First-principles data

r²SCAN with HSE06 band edges gives interstitial H in Nd2Ti2O5S2 (space group I4/mmm) (remark: 4f levels left out) a (0/1+) donor level below the conduction band of 0.00 eV. HSE06 predicts that a C₆H₂Cl₄InN₂S₄(010) slab (space group Cmcm) (outermost layer 2 N, subsurface 4 S and 2 Cl, from the bulk band edges) has an ionisation energy of 5.7 eV. r²SCAN+rVV10 gives a randomly substituted solid solution of Al₀.₁₂₅B₀.₈₇₅N (space group P6₃/mmc) (remark: The cell didn't keep the structure that is given, since its atoms moved up to 1.1 Å from their sites, so its values are those of a distorted form) an E_form of -1.3 eV per atom. r²SCAN with HSE06 band edges predicts that Ag vacancy in Ag5(PO4)Se (space group P4/nmm) (site 2c at 0.25 0.25 0.03) has a (1-/0) acceptor level above the valence band of 0.06 eV and a (1-/0) acceptor level below the conduction band of 1.29 eV. r2SCAN predicts that a Ca₄FeN₄(101) slab (space group Ibca) (outermost layer half a layer of N, subsurface CaN) has a computed surface gap of 0.75 eV. r2SCAN gives the Vac_Sc⁰ defect in Ga₁₆Ru₇Sc₆ (space group Fm3̄m) (Sc-rich conditions) an unrelaxed formation energy E_f of 2.98 eV and a ΔM_net of 0.0 Bohr magnetons. r²SCAN+rVV10 predicts that Cl₂₄CuGa₆Sb₇Te₈ (space group P1̄) has an E_form of -1.0 eV per atom. HSE06 gives the Zr_Th defect in dithorium oxide phosphate (space group Cmce) a (1-/0) acceptor level above the valence band of 5.79 eV and a (1-/0) acceptor level below the conduction band of 1.16 eV. r²SCAN with HSE06 band edges gives the Coᵢ defect in ceria (CeO₂) (remark: further charges may be stable) a no. of unpaired electrons for defect charge +4 of 1 and a no. of unpaired electrons for defect charge +2 of 3. r²SCAN+rVV10 predicts that RbS₃TlZr (space group P2₁/m) has an E_form of -1.5 eV per atom. DD-RSH-CAM predicts that the Hᵢ defect in sodium ditellurite (space group C2/c) has a (0/1+) donor level above the valence band of 4.04 eV, a (0/1+) donor level below the conduction band of 1.35 eV, a (1-/0) acceptor level above the valence band of 4.22 eV and a (1-/0) acceptor level below the conduction band of 1.18 eV. HSE06 predicts that a BaIrO₆Sb(0001) slab (space group P312) (outermost layer half a layer of Ba, subsurface 3 O, from the bulk band edges) has a CBM depth below vacuum of 2.1 eV.